Computed values

With B3LYP-D4/C-PCM with 12 explicit outer waters, we obtain for the uncharged aqueous species [ReO₃(H₃SiO₄)(H₂O)₂] (octahedral, singlet, ligand bound by 1 O, protonated at O ×3; ligand, in any protonation state: silicate) a mean length of the bonds between Re and ligand O of 1.958 Å, a d_avg(Re=O) of 1.725 Å, a mean Re–O(H2O) bond length of 2.259 Å, a hydrogen-bond number N_HB (donor: solute, acceptor: outer waters) of 6 and a number of HOH···solute hydrogen bonds from the outer waters of 5.